Q: What does B2GP-PLYP-D3(BJ)//ωB97X-D3(BJ) give for the gas-phase dissociative electron attachment e⁻ + TiEt → Ti⁻ + C2H5 (remark: not checked against measurements)?
A: The thermodynamic threshold energy at 0 K is 1.85 eV.